Relaxed structures from a DFT study of these cases:
- a 2-atom In cluster on monolayer MoSe2
- a single In adatom on monolayer MoSe2
- a 3-atom In cluster on monolayer MoSe2
- a 4-atom In cluster on monolayer MoSe2
- a 5-atom In cluster on monolayer MoSe2
- a 6-atom In cluster on monolayer MoSe2

They can include metastable forms and reference structures, such as a clean host or a free molecule. Learned potentials proposed many of the starting structures, and made any amorphous part.

A slab (In5Mo16Se32, net moment 1 μB), relaxed in r2SCAN+rVV10:
53
Lattice="13.2152 0 0 6.6076 11.4447 0 0 0 21.8" pbc="T T F"
Se 4.951 0.919 1.969
Se 8.263 0.934 1.996
Se 1.653 0.955 2.015
Se 11.568 0.961 2.027
Se 3.304 3.82 2.001
Se 6.613 3.795 1.966
Se 9.926 3.816 2.012
Se 13.214 3.818 2.018
Se 4.943 6.691 1.979
Se 8.28 6.69 1.973
Se 11.571 6.681 2.012
Se 14.834 6.689 1.976
Se 9.919 9.54 2.007
Se 13.219 9.536 2.019
Se 16.511 9.542 2.009
Se 6.609 9.556 1.998
Mo 4.97 2.798 3.622
Mo 8.26 2.838 3.638
Mo 6.626 5.723 3.598
Mo 16.464 5.767 3.634
Mo 8.253 8.59 3.646
Mo 18.175 8.601 3.65
Mo 0.005 0.001 3.678
Mo 3.315 0.004 3.666
Mo 6.594 0.009 3.665
Mo 11.571 2.866 3.684
Mo 14.86 2.858 3.666
Mo 9.911 5.737 3.657
Mo 13.223 5.728 3.675
Mo 11.563 8.582 3.671
Mo 14.867 8.564 3.671
Mo 16.515 11.442 3.67
Se 1.663 0.96 5.333
Se 4.954 0.958 5.345
Se 8.256 0.955 5.324
Se 11.565 0.951 5.332
Se 3.332 3.828 5.277
Se 6.602 3.818 5.256
Se 9.89 3.821 5.314
Se 13.23 3.819 5.34
Se 4.968 6.659 5.264
Se 8.233 6.662 5.299
Se 11.559 6.677 5.329
Se 6.612 9.528 5.327
Se 9.902 9.534 5.321
Se 13.218 9.541 5.326
Se 16.525 9.532 5.322
Se 14.864 6.674 5.359
In 6.159 3.76 8.055
In 8.958 4.681 8.135
In 4.962 6.526 8.095
In 7.798 7.467 8.146
In 2.941 3.762 8.178

A slab (In5Mo16Se32, net moment 1 μB), relaxed in r2SCAN+rVV10:
53
Lattice="13.2152 0 0 6.6076 11.4447 0 0 0 21.8" pbc="T T F"
Se 1.65 0.953 2.001
Se 4.954 0.953 1.995
Se 8.26 0.95 1.992
Se 11.563 0.957 2.009
Se 3.305 3.814 1.987
Se 6.605 3.817 1.992
Se 9.914 3.816 1.996
Se 13.21 3.803 2.002
Se 4.96 6.68 2.001
Se 8.261 6.675 2.009
Se 11.551 6.678 2.002
Se 14.877 6.683 1.993
Se 6.609 9.538 2.011
Se 9.909 9.536 2.001
Se 13.216 9.538 1.988
Se 16.523 9.538 2.002
Mo 1.667 2.859 3.649
Mo 4.953 2.862 3.649
Mo 8.254 2.858 3.642
Mo 13.218 5.724 3.636
Mo 11.569 8.597 3.649
Mo 13.215 11.442 3.648
Mo 0.002 0.002 3.665
Mo 3.303 -0.001 3.656
Mo 9.906 0.002 3.659
Mo 11.548 2.864 3.668
Mo 3.311 5.713 3.651
Mo 6.606 5.717 3.659
Mo 9.906 5.707 3.666
Mo 4.954 8.583 3.664
Mo 8.262 8.584 3.666
Mo 14.862 8.594 3.653
Se 1.659 0.958 5.318
Se 4.957 0.955 5.307
Se 8.252 0.956 5.311
Se 11.559 0.953 5.322
Se 3.308 3.817 5.312
Se 6.606 3.808 5.311
Se 9.902 3.811 5.323
Se 13.219 3.835 5.324
Se 4.954 6.672 5.32
Se 8.257 6.672 5.322
Se 11.581 6.668 5.324
Se 14.858 6.669 5.303
Se 6.609 9.538 5.323
Se 9.919 9.541 5.318
Se 13.217 9.54 5.313
Se 16.515 9.538 5.321
In 11.439 4.694 7.868
In 15.435 6.985 8.095
In 14.608 4.077 8.159
In 12.51 7.749 8.155
In 12.854 5.521 10.196

A slab (In5Mo16Se32, net moment 1 μB), relaxed in r2SCAN+rVV10:
53
Lattice="13.2152 0 0 6.6076 11.4447 0 0 0 21.8" pbc="T T F"
Se 8.252 0.962 1.938
Se 1.655 0.953 2.013
Se 4.948 0.956 2.01
Se 11.575 0.96 1.998
Se 3.302 3.812 2.009
Se 6.604 3.815 2.007
Se 9.917 3.825 1.987
Se 13.22 3.816 2.007
Se 4.955 6.668 1.995
Se 8.257 6.681 2.002
Se 11.561 6.679 2.011
Se 14.867 6.665 1.996
Se 6.619 9.537 1.994
Se 9.905 9.538 2.002
Se 13.213 9.534 2.001
Se 16.521 9.531 1.989
Mo 6.639 0.021 3.637
Mo 9.881 0.022 3.617
Mo 8.278 2.839 3.636
Mo 4.975 8.577 3.642
Mo 1.653 2.86 3.671
Mo 4.948 2.864 3.668
Mo 11.556 2.875 3.656
Mo 6.607 5.735 3.658
Mo 9.902 5.722 3.66
Mo 13.219 5.723 3.666
Mo 16.517 5.722 3.664
Mo 8.259 8.585 3.665
Mo 11.545 8.59 3.661
Mo 14.869 8.564 3.65
Mo 6.613 11.429 3.662
Mo 9.903 11.429 3.67
Se 1.647 0.949 5.329
Se 4.971 0.946 5.328
Se 11.539 0.945 5.297
Se 8.271 0.953 5.303
Se 3.305 3.817 5.332
Se 6.628 3.808 5.314
Se 9.907 3.811 5.323
Se 13.208 3.814 5.325
Se 4.955 6.685 5.322
Se 8.258 6.678 5.323
Se 11.557 6.676 5.318
Se 14.868 6.677 5.325
Se 6.602 9.531 5.326
Se 9.903 9.531 5.335
Se 13.23 9.546 5.302
Se 16.514 9.554 5.293
In 5.652 2.426 7.919
In 8.546 1.44 8.149
In 17.266 9.525 8.123
In 14.364 10.056 8.063
In 11.488 0.988 8.231

A slab (In5Mo16Se32, net moment 1 μB), relaxed in r2SCAN+rVV10:
53
Lattice="13.2152 0 0 6.6076 11.4447 0 0 0 21.8" pbc="T T F"
Se 4.96 0.944 1.998
Se 1.649 0.956 2.002
Se 8.261 0.953 2.012
Se 11.558 0.957 2.003
Se 3.296 3.801 1.98
Se 6.613 3.803 1.974
Se 9.915 3.814 2.022
Se 13.21 3.818 2.003
Se 4.952 6.678 1.972
Se 8.272 6.678 1.971
Se 11.564 6.675 2.012
Se 14.854 6.677 2.011
Se 9.921 9.537 1.999
Se 13.216 9.537 2.011
Se 16.512 9.547 2.011
Se 6.617 9.551 1.982
Mo 4.952 2.862 3.639
Mo 3.308 5.703 3.635
Mo 6.617 5.719 3.612
Mo 4.974 8.588 3.636
Mo 8.258 8.582 3.64
Mo 3.302 0.001 3.657
Mo 6.611 0.002 3.668
Mo 9.915 0.013 3.675
Mo 13.209 0.004 3.656
Mo 11.583 2.849 3.663
Mo 8.24 2.859 3.667
Mo 14.862 2.865 3.656
Mo 9.9 5.744 3.666
Mo 13.205 5.713 3.674
Mo 11.563 8.58 3.668
Mo 14.866 8.585 3.669
Se 1.65 0.955 5.313
Se 4.951 0.96 5.317
Se 8.255 0.957 5.335
Se 11.572 0.955 5.333
Se 3.311 3.812 5.314
Se 6.596 3.84 5.304
Se 9.895 3.826 5.338
Se 13.219 3.806 5.332
Se 4.975 6.665 5.264
Se 8.231 6.673 5.307
Se 11.558 6.678 5.335
Se 14.882 6.661 5.317
Se 6.614 9.533 5.314
Se 9.904 9.538 5.317
Se 13.215 9.537 5.332
Se 16.54 9.532 5.318
In 15.602 8.157 7.938
In 8.553 4.659 8.055
In 5.043 6.602 8.079
In 5.745 3.726 8.163
In 7.856 7.537 8.153

A slab (In5Mo16Se32, net moment 1 μB), relaxed in r2SCAN+rVV10:
53
Lattice="13.2152 0 0 6.6076 11.4447 0 0 0 21.8" pbc="T T F"
Se 4.954 0.942 1.996
Se 8.259 0.949 1.999
Se 1.653 0.956 2.001
Se 11.562 0.954 1.998
Se 3.298 3.816 1.996
Se 6.613 3.802 1.985
Se 9.918 3.817 1.99
Se 13.217 3.814 2.001
Se 4.946 6.684 1.99
Se 8.271 6.681 2.001
Se 11.566 6.676 2.009
Se 14.863 6.679 2.004
Se 6.608 9.543 1.986
Se 9.913 9.535 2.004
Se 13.215 9.535 2.012
Se 16.512 9.54 2.002
Mo 4.95 2.852 3.639
Mo 8.276 2.861 3.648
Mo 6.605 5.72 3.627
Mo 4.964 8.598 3.649
Mo 6.606 0.003 3.663
Mo 9.913 0.004 3.659
Mo 11.564 2.86 3.652
Mo 14.864 2.861 3.659
Mo 9.918 5.712 3.661
Mo 13.218 5.718 3.664
Mo 16.512 5.725 3.656
Mo 8.247 8.598 3.654
Mo 11.561 8.581 3.667
Mo 14.868 8.579 3.667
Mo 6.608 11.442 3.653
Mo 9.91 11.442 3.66
Se 1.649 0.95 5.316
Se 4.951 0.956 5.316
Se 8.262 0.965 5.32
Se 11.568 0.954 5.317
Se 3.313 3.816 5.309
Se 6.605 3.824 5.307
Se 9.908 3.812 5.321
Se 13.213 3.811 5.32
Se 4.97 6.675 5.302
Se 8.24 6.668 5.312
Se 11.565 6.672 5.324
Se 14.87 6.672 5.329
Se 6.605 9.541 5.322
Se 9.903 9.535 5.322
Se 13.215 9.54 5.324
Se 16.526 9.54 5.32
In 7.977 4.096 7.934
In 4.935 7.569 8.071
In 4.611 4.613 8.223
In 7.931 7.343 8.199
In 6.721 5.276 10.208

A slab (In5Mo16Se32, net moment 1 μB), relaxed in r2SCAN+rVV10:
53
Lattice="13.2152 0 0 6.6076 11.4447 0 0 0 21.8" pbc="T T F"
Se 4.954 0.942 1.99
Se 1.647 0.956 1.992
Se 8.264 0.956 1.994
Se 11.562 0.955 1.999
Se 3.293 3.818 1.996
Se 6.618 3.819 1.993
Se 9.915 3.816 2.007
Se 13.212 3.816 2.009
Se 4.956 6.683 1.984
Se 8.266 6.677 2.001
Se 11.564 6.673 2.013
Se 14.861 6.676 2.002
Se 6.609 9.538 1.997
Se 9.912 9.532 2
Se 13.215 9.53 1.999
Se 16.517 9.538 1.998
Mo 4.956 2.86 3.63
Mo 3.313 5.736 3.648
Mo 6.599 5.736 3.647
Mo 9.898 11.444 3.647
Mo 13.225 11.44 3.645
Mo 9.914 -0.001 3.655
Mo 13.213 -0.001 3.652
Mo 8.265 2.859 3.66
Mo 11.563 2.854 3.666
Mo 14.862 2.854 3.662
Mo 9.91 5.719 3.667
Mo 13.217 5.72 3.668
Mo 4.956 8.581 3.652
Mo 8.259 8.585 3.658
Mo 11.564 8.585 3.664
Mo 14.868 8.584 3.659
Se 11.564 0.946 5.321
Se 1.657 0.951 5.316
Se 4.955 0.969 5.319
Se 8.252 0.952 5.312
Se 3.322 3.813 5.308
Se 6.59 3.814 5.305
Se 9.91 3.811 5.329
Se 13.216 3.81 5.328
Se 4.956 6.679 5.318
Se 8.251 6.677 5.319
Se 11.563 6.678 5.325
Se 14.876 6.676 5.32
Se 6.605 9.536 5.314
Se 9.908 9.544 5.317
Se 13.219 9.542 5.317
Se 16.522 9.535 5.314
In 3.388 1.467 7.976
In 6.769 1.609 8.062
In 6.515 4.624 8.121
In 3.493 4.544 8.161
In 4.968 2.334 10.218

A slab (In5Mo16Se32, net moment 0.9 μB), relaxed in PBEsol:
53
Lattice="13.0708 0 0 6.5354 11.3196 0 0 0 21.5617" pbc="T T F"
Se 8.166 0.95 1.895
Se 9.807 3.782 1.939
Se 6.543 9.432 1.944
Se 9.796 9.434 1.949
Se 16.337 9.426 1.943
Se 1.637 0.946 1.965
Se 4.895 0.948 1.963
Se 11.449 0.952 1.951
Se 3.269 3.771 1.965
Se 6.533 3.772 1.963
Se 13.078 3.775 1.962
Se 4.899 6.597 1.953
Se 8.166 6.609 1.954
Se 11.435 6.605 1.963
Se 14.706 6.592 1.954
Se 13.066 9.427 1.953
Mo 6.568 0.018 3.595
Mo 9.777 0.016 3.579
Mo 1.637 2.83 3.633
Mo 4.896 2.833 3.631
Mo 8.188 2.807 3.598
Mo 11.429 2.845 3.616
Mo 3.267 5.66 3.628
Mo 6.535 5.671 3.618
Mo 9.794 5.657 3.618
Mo 13.074 5.661 3.627
Mo 4.916 8.489 3.604
Mo 8.167 8.494 3.621
Mo 11.415 8.497 3.618
Mo 14.706 8.473 3.613
Mo 6.541 11.304 3.62
Mo 9.795 11.303 3.625
Se 1.631 0.937 5.293
Se 4.919 0.93 5.29
Se 8.184 0.937 5.27
Se 11.414 0.935 5.261
Se 3.274 3.773 5.306
Se 6.559 3.768 5.28
Se 9.798 3.765 5.293
Se 13.064 3.772 5.292
Se 4.903 6.618 5.288
Se 8.169 6.609 5.285
Se 11.427 6.603 5.282
Se 14.705 6.606 5.295
Se 6.527 9.428 5.295
Se 9.79 9.427 5.299
Se 13.08 9.442 5.269
Se 16.333 9.452 5.261
In 5.605 2.393 7.833
In 17.182 9.472 8.045
In 14.289 9.996 7.966
In 8.519 1.496 8.095
In 11.448 1.048 8.161

A slab (In5Mo16Se32, net moment 0.9 μB), relaxed in rev-vdW-DF2:
53
Lattice="13.2148 0 0 6.6074 11.4444 0 0 0 21.7994" pbc="T T F"
Se 8.257 0.961 1.927
Se 1.655 0.955 1.993
Se 4.951 0.955 1.993
Se 11.574 0.961 1.983
Se 3.302 3.813 1.992
Se 6.606 3.814 1.991
Se 9.915 3.823 1.972
Se 13.22 3.817 1.992
Se 4.954 6.669 1.982
Se 8.257 6.681 1.985
Se 11.56 6.677 1.994
Se 14.867 6.668 1.984
Se 6.617 9.536 1.976
Se 9.904 9.536 1.98
Se 13.212 9.532 1.986
Se 16.517 9.532 1.975
Mo 6.641 0.018 3.639
Mo 9.885 0.018 3.622
Mo 8.278 2.838 3.639
Mo 4.971 8.581 3.643
Mo 1.654 2.86 3.67
Mo 4.948 2.865 3.665
Mo 11.556 2.877 3.655
Mo 6.608 5.733 3.657
Mo 9.902 5.721 3.659
Mo 13.217 5.724 3.667
Mo 16.517 5.722 3.665
Mo 8.259 8.586 3.662
Mo 11.541 8.589 3.658
Mo 14.868 8.567 3.654
Mo 6.615 11.429 3.659
Mo 9.902 11.426 3.664
Se 1.651 0.948 5.342
Se 4.969 0.943 5.336
Se 11.543 0.946 5.312
Se 8.274 0.951 5.324
Se 3.307 3.816 5.349
Se 6.626 3.808 5.327
Se 9.907 3.809 5.341
Se 13.209 3.815 5.34
Se 4.956 6.686 5.336
Se 8.258 6.68 5.337
Se 11.555 6.677 5.333
Se 14.867 6.677 5.343
Se 6.602 9.532 5.341
Se 9.901 9.531 5.349
Se 13.223 9.545 5.319
Se 16.514 9.555 5.312
In 5.641 2.427 7.979
In 14.441 10.115 8.119
In 8.655 1.545 8.212
In 17.395 9.53 8.162
In 11.647 1.052 8.272

A slab (In5Mo16Se32, net moment 1 μB), relaxed in PBEsol:
53
Lattice="13.0708 0 0 6.5354 11.3196 0 0 0 21.5617" pbc="T T F"
Se 6.537 3.76 1.945
Se 9.805 3.775 1.945
Se 4.891 6.611 1.944
Se 6.534 9.44 1.934
Se 1.636 0.945 1.953
Se 4.902 0.939 1.954
Se 8.169 0.941 1.955
Se 11.435 0.944 1.95
Se 3.265 3.773 1.95
Se 13.072 3.774 1.952
Se 8.181 6.607 1.95
Se 11.441 6.603 1.963
Se 14.701 6.605 1.958
Se 9.808 9.433 1.955
Se 13.071 9.431 1.966
Se 16.331 9.434 1.953
Mo 3.267 -0.001 3.619
Mo 6.535 0.003 3.624
Mo 9.804 0.002 3.617
Mo 4.895 2.827 3.609
Mo 8.182 2.832 3.612
Mo 11.438 2.831 3.61
Mo 14.701 2.83 3.616
Mo 9.809 5.649 3.623
Mo 6.533 5.658 3.587
Mo 13.073 5.652 3.625
Mo 16.333 5.659 3.616
Mo 4.911 8.505 3.605
Mo 8.156 8.505 3.606
Mo 11.435 8.487 3.627
Mo 14.707 8.485 3.627
Mo 6.536 11.315 3.61
Se 1.63 0.94 5.279
Se 4.897 0.946 5.283
Se 11.441 0.943 5.279
Se 8.173 0.95 5.284
Se 3.274 3.776 5.281
Se 6.536 3.792 5.288
Se 9.798 3.771 5.289
Se 13.068 3.766 5.286
Se 4.921 6.599 5.273
Se 8.149 6.598 5.275
Se 11.438 6.599 5.291
Se 14.71 6.599 5.295
Se 6.533 9.434 5.29
Se 9.791 9.43 5.286
Se 13.071 9.434 5.29
Se 16.348 9.433 5.287
In 8.072 4.41 7.872
In 4.714 4.555 7.969
In 7.895 7.505 8.046
In 4.861 7.56 7.988
In 6.526 5.362 10.102

A slab (In5Mo16Se32, net moment 1 μB), relaxed in rev-vdW-DF2:
53
Lattice="13.2148 0 0 6.6074 11.4444 0 0 0 21.7994" pbc="T T F"
Se 4.954 0.943 1.982
Se 1.654 0.954 1.986
Se 8.259 0.951 1.984
Se 11.563 0.953 1.983
Se 3.299 3.816 1.98
Se 6.612 3.806 1.97
Se 9.917 3.817 1.973
Se 13.217 3.815 1.984
Se 4.948 6.683 1.973
Se 8.269 6.681 1.986
Se 11.566 6.677 1.993
Se 14.863 6.679 1.986
Se 6.607 9.543 1.971
Se 9.913 9.535 1.989
Se 13.214 9.536 1.996
Se 16.512 9.539 1.986
Mo 4.951 2.854 3.641
Mo 8.274 2.863 3.648
Mo 6.603 5.72 3.63
Mo 4.964 8.596 3.648
Mo 6.606 0.004 3.663
Mo 9.912 0.005 3.658
Mo 11.564 2.861 3.651
Mo 14.864 2.861 3.658
Mo 9.919 5.71 3.66
Mo 13.218 5.717 3.663
Mo 16.512 5.726 3.654
Mo 8.246 8.597 3.654
Mo 11.561 8.581 3.667
Mo 14.867 8.579 3.665
Mo 6.608 11.441 3.655
Mo 9.91 11.442 3.662
Se 1.65 0.952 5.333
Se 4.952 0.958 5.332
Se 8.261 0.966 5.335
Se 11.566 0.955 5.332
Se 3.312 3.817 5.324
Se 6.605 3.825 5.323
Se 9.909 3.812 5.334
Se 13.213 3.81 5.336
Se 4.967 6.673 5.32
Se 8.242 6.665 5.329
Se 11.565 6.671 5.338
Se 14.87 6.672 5.343
Se 6.604 9.538 5.34
Se 9.902 9.534 5.338
Se 13.215 9.54 5.34
Se 16.524 9.539 5.334
In 8.012 4.18 7.99
In 4.879 7.698 8.097
In 7.936 7.488 8.222
In 4.556 4.683 8.255
In 6.688 5.34 10.286

A slab (In6Mo16Se32), relaxed in r2SCAN+rVV10:
54
Lattice="13.2152 0 0 6.6076 11.4447 0 0 0 21.8" pbc="T T F"
Se 8.261 6.704 1.944
Se 4.956 0.938 2.013
Se 8.261 0.935 2.017
Se 11.56 0.943 2.019
Se 1.651 0.954 2.029
Se 3.292 3.813 2.006
Se 6.603 3.783 1.976
Se 9.915 3.785 1.977
Se 13.227 3.815 2.009
Se 4.926 6.69 1.98
Se 11.595 6.692 1.98
Se 14.868 6.686 2.018
Se 13.228 9.547 2.018
Se 16.507 9.546 2.017
Se 6.601 9.555 1.993
Se 9.922 9.554 1.992
Mo 6.603 5.72 3.582
Mo 9.918 5.722 3.582
Mo 8.26 8.599 3.633
Mo 6.606 0.001 3.685
Mo 8.259 2.849 3.652
Mo 4.944 2.853 3.651
Mo 11.572 2.857 3.656
Mo 14.867 2.864 3.678
Mo 3.3 5.718 3.667
Mo 13.219 5.72 3.668
Mo 11.561 8.596 3.652
Mo 14.867 8.584 3.684
Mo 18.171 8.595 3.651
Mo 9.913 11.438 3.678
Mo 16.517 11.441 3.687
Mo 19.817 11.437 3.678
Se 8.262 6.649 5.229
Se 1.652 0.95 5.332
Se 4.953 0.966 5.336
Se 8.26 0.968 5.339
Se 11.563 0.968 5.338
Se 3.318 3.816 5.332
Se 13.205 3.818 5.332
Se 6.599 3.855 5.286
Se 9.914 3.857 5.287
Se 4.995 6.662 5.289
Se 11.526 6.663 5.292
Se 14.868 6.669 5.339
Se 6.614 9.515 5.328
Se 9.906 9.517 5.329
Se 13.201 9.527 5.339
Se 16.535 9.524 5.342
In 8.235 3.191 8.047
In 11.038 4.136 8.046
In 5.445 4.153 8.045
In 8.252 6.396 8.011
In 11.184 7.244 8.189
In 5.331 7.261 8.172

A slab (In6Mo16Se32), relaxed in r2SCAN+rVV10:
54
Lattice="13.2152 0 0 6.6076 11.4447 0 0 0 21.8" pbc="T T F"
Se 6.617 3.812 1.944
Se 1.642 0.944 2.008
Se 4.947 0.934 1.991
Se 8.269 0.938 1.998
Se 11.569 0.948 2.019
Se 3.284 3.812 1.988
Se 9.94 3.823 1.976
Se 13.215 3.815 2.018
Se 4.939 6.7 1.983
Se 8.281 6.693 1.996
Se 11.568 6.682 2.016
Se 14.848 6.688 1.996
Se 6.609 9.544 2.014
Se 9.915 9.538 2.018
Se 13.214 9.523 2.012
Se 16.519 9.537 2.015
Mo 4.967 2.858 3.612
Mo 8.284 2.88 3.615
Mo 6.604 5.717 3.6
Mo 16.493 5.737 3.636
Mo 3.288 0.005 3.67
Mo 1.647 2.839 3.665
Mo 11.556 2.861 3.667
Mo 9.923 5.708 3.659
Mo 13.217 5.729 3.672
Mo 8.258 8.595 3.671
Mo 11.564 8.581 3.679
Mo 14.867 8.579 3.674
Mo 18.171 8.595 3.67
Mo 6.61 11.443 3.681
Mo 13.205 11.429 3.651
Mo 16.526 11.436 3.671
Se 6.617 3.824 5.243
Se 1.655 0.955 5.348
Se 4.966 0.978 5.299
Se 8.249 0.977 5.286
Se 11.56 0.955 5.336
Se 3.325 3.82 5.275
Se 9.901 3.812 5.326
Se 13.215 3.81 5.325
Se 4.96 6.654 5.284
Se 8.234 6.657 5.295
Se 11.559 6.67 5.334
Se 14.874 6.671 5.332
Se 6.609 9.531 5.345
Se 9.91 9.54 5.338
Se 13.217 9.543 5.335
Se 16.52 9.537 5.348
In 7.182 3.839 7.998
In 4.035 3.93 8.072
In 7.992 0.862 8.244
In 5.021 6.742 8.187
In 8.12 6.743 8.247
In 4.902 1.083 8.255

A slab (In6Mo16Se32), relaxed in r2SCAN+rVV10:
54
Lattice="13.2152 0 0 6.6076 11.4447 0 0 0 21.8" pbc="T T F"
Se 1.651 0.945 1.993
Se 4.959 0.953 1.993
Se 8.264 0.953 1.996
Se 11.564 0.958 2.011
Se 3.31 3.819 1.997
Se 6.611 3.816 1.998
Se 9.916 3.812 1.997
Se 13.205 3.801 1.995
Se 4.951 6.676 2.009
Se 8.257 6.673 2.008
Se 11.55 6.68 1.997
Se 14.877 6.682 1.994
Se 6.604 9.537 2.01
Se 9.908 9.54 1.995
Se 13.219 9.54 1.995
Se 16.521 9.54 2.007
Mo 1.655 2.855 3.635
Mo 13.217 5.717 3.631
Mo 11.558 8.601 3.648
Mo 0.002 0 3.663
Mo 6.61 0.002 3.652
Mo 9.906 0.004 3.661
Mo 4.966 2.856 3.651
Mo 8.263 2.857 3.651
Mo 11.553 2.865 3.671
Mo 6.603 5.717 3.661
Mo 9.905 5.707 3.662
Mo 16.515 5.722 3.666
Mo 8.261 8.585 3.66
Mo 14.867 8.592 3.661
Mo 18.167 8.583 3.667
Mo 9.914 11.442 3.654
Se 4.96 0.949 5.311
Se 1.658 0.955 5.308
Se 8.257 0.957 5.319
Se 11.564 0.956 5.325
Se 3.302 3.804 5.299
Se 6.615 3.81 5.316
Se 9.908 3.811 5.33
Se 13.231 3.827 5.327
Se 4.954 6.674 5.328
Se 8.255 6.675 5.319
Se 11.571 6.679 5.284
Se 14.854 6.677 5.304
Se 6.61 9.535 5.321
Se 9.909 9.542 5.319
Se 13.21 9.548 5.315
Se 16.519 9.542 5.324
In 12.523 3 8.108
In 11.709 5.779 8.178
In 2.638 4.048 8.252
In 14.981 6.769 8.315
In 14.217 3.242 10.501
In 13.255 6.084 10.593

A slab (In6Mo16Se32), relaxed in r2SCAN+rVV10:
54
Lattice="13.2152 0 0 6.6076 11.4447 0 0 0 21.8" pbc="T T F"
Se 1.649 0.955 2.008
Se 4.951 0.951 2.009
Se 8.245 0.958 1.982
Se 11.574 0.96 1.985
Se 3.298 3.812 2.012
Se 6.601 3.819 1.996
Se 9.918 3.818 1.998
Se 13.219 3.816 2.012
Se 4.955 6.667 1.994
Se 8.266 6.677 2
Se 11.569 6.676 2.006
Se 14.865 6.677 2.011
Se 6.615 9.542 1.995
Se 9.917 9.538 2.005
Se 13.219 9.537 1.999
Se 16.509 9.523 1.98
Mo 8.256 2.873 3.643
Mo 4.955 8.58 3.631
Mo 16.516 11.439 3.615
Mo 13.212 0.002 3.661
Mo 4.956 2.862 3.663
Mo 11.563 2.864 3.661
Mo 14.864 2.858 3.673
Mo 3.304 5.722 3.664
Mo 6.61 5.722 3.656
Mo 9.915 5.722 3.659
Mo 13.214 5.724 3.668
Mo 8.268 8.58 3.656
Mo 11.57 8.584 3.658
Mo 14.861 8.587 3.665
Mo 9.906 11.441 3.664
Mo 13.212 11.436 3.661
Se 1.645 0.947 5.331
Se 11.543 0.945 5.305
Se 4.955 0.952 5.321
Se 8.277 0.955 5.278
Se 3.306 3.815 5.324
Se 6.611 3.818 5.317
Se 9.906 3.816 5.316
Se 13.209 3.814 5.329
Se 4.959 6.684 5.31
Se 8.263 6.674 5.314
Se 11.562 6.68 5.321
Se 14.87 6.682 5.326
Se 6.601 9.531 5.299
Se 9.918 9.531 5.319
Se 13.221 9.537 5.33
Se 16.532 9.556 5.303
In 11.842 1.485 8.242
In 15.905 9.097 8.206
In 6.075 10.165 8.245
In 8.441 0.402 8.279
In 17.636 9.594 10.527
In 10.113 0.953 10.562

A slab (In6Mo16Se32), relaxed in r2SCAN+rVV10:
54
Lattice="13.2152 0 0 6.6076 11.4447 0 0 0 21.8" pbc="T T F"
Se 4.956 0.942 2.01
Se 8.259 0.939 2.014
Se 11.564 0.94 2.008
Se 1.653 0.955 2.019
Se 3.293 3.816 2.006
Se 6.603 3.786 1.98
Se 9.917 3.784 1.98
Se 13.226 3.815 2.005
Se 4.927 6.689 1.984
Se 8.258 6.701 1.95
Se 11.592 6.688 1.984
Se 14.867 6.682 2.019
Se 13.226 9.544 2.014
Se 16.507 9.545 2.014
Se 6.599 9.552 1.991
Se 9.919 9.552 1.992
Mo 6.6 5.719 3.591
Mo 9.919 5.719 3.591
Mo 8.26 8.599 3.635
Mo 6.608 0.001 3.68
Mo 9.912 0.002 3.679
Mo 4.945 2.855 3.654
Mo 8.26 2.851 3.656
Mo 11.575 2.854 3.654
Mo 14.867 2.865 3.673
Mo 3.302 5.72 3.671
Mo 13.217 5.719 3.67
Mo 11.562 8.596 3.652
Mo 14.868 8.584 3.681
Mo 18.172 8.598 3.652
Mo 6.607 11.44 3.672
Mo 9.914 11.44 3.672
Se 8.259 6.651 5.23
Se 1.652 0.949 5.331
Se 4.953 0.961 5.333
Se 8.259 0.963 5.336
Se 11.567 0.96 5.333
Se 3.313 3.814 5.332
Se 6.6 3.85 5.293
Se 9.921 3.85 5.293
Se 13.206 3.814 5.333
Se 4.99 6.666 5.298
Se 11.527 6.665 5.297
Se 14.867 6.67 5.34
Se 6.612 9.523 5.328
Se 9.906 9.523 5.328
Se 13.203 9.53 5.338
Se 16.531 9.532 5.338
In 8.255 6.432 8.012
In 8.24 3.255 8.084
In 11.06 4.143 8.074
In 5.43 4.164 8.072
In 11.206 7.238 8.189
In 5.311 7.257 8.184

A slab (In6Mo16Se32), relaxed in r2SCAN+rVV10:
54
Lattice="13.2152 0 0 6.6076 11.4447 0 0 0 21.8" pbc="T T F"
Se 1.651 0.965 1.938
Se 4.981 0.957 1.986
Se 8.257 0.954 2.02
Se 11.535 0.964 1.991
Se 3.319 3.831 1.995
Se 6.624 3.821 2.009
Se 9.902 3.818 2.015
Se 13.192 3.841 1.973
Se 4.956 6.673 2.012
Se 8.258 6.65 1.998
Se 11.564 6.678 2.02
Se 14.869 6.682 2.024
Se 6.596 9.511 1.98
Se 9.925 9.518 1.987
Se 13.229 9.531 2.014
Se 16.51 9.533 2.019
Mo 0.003 0.004 3.594
Mo 3.301 0.012 3.604
Mo 4.977 2.858 3.649
Mo 14.836 2.877 3.607
Mo 8.259 8.558 3.635
Mo 8.259 2.862 3.679
Mo 11.572 2.877 3.655
Mo 3.31 5.732 3.674
Mo 6.606 5.723 3.675
Mo 9.907 5.724 3.674
Mo 13.215 5.715 3.673
Mo 11.581 8.589 3.671
Mo 14.867 8.585 3.688
Mo 18.162 8.576 3.669
Mo 13.216 11.43 3.673
Mo 16.512 11.439 3.673
Se 1.639 0.958 5.235
Se 8.258 0.95 5.339
Se 11.6 0.941 5.296
Se 4.923 0.954 5.3
Se 3.288 3.787 5.288
Se 6.602 3.812 5.337
Se 9.922 3.812 5.332
Se 13.225 3.801 5.325
Se 4.956 6.677 5.345
Se 8.258 6.685 5.331
Se 11.566 6.679 5.332
Se 14.869 6.668 5.34
Se 16.53 9.541 5.345
Se 6.627 9.558 5.285
Se 9.888 9.56 5.278
Se 13.211 9.54 5.351
In 1.359 1.458 7.981
In 9.39 10.103 8.09
In 3.532 3.679 8.244
In 6.454 9.625 8.181
In 4.805 0.85 8.269
In 11.571 0.884 8.262
